According to HISS, a C interstitial defect in beta-Si$_3$N$_4$ [P6$_3$/m, #176] (total magnetic moment 0 μB for q = +2 and 1 μB for q = +1) (remark: such values missed their lab check) has a Franck–Condon relaxation energy in charge state +2 after a vertical transition from charge state +1 of 1.03 eV, an electron–phonon coupling strength (Huang–Rhys factor) in charge state +2, from the geometry of charge state +1 of 21, an effective harmonic phonon energy of the q = +2 potential energy curve in the +2/+1 configuration coordinate diagram of 42 meV, a Franck–Condon relaxation energy in charge state +1 after a vertical transition from charge state +2 of 1.78 eV, an electron–phonon coupling strength (Huang–Rhys factor) in charge state +1, from the geometry of charge state +2 of 32 and an effective harmonic phonon energy of the q = +1 potential energy curve in the +2/+1 configuration coordinate diagram of 52 meV.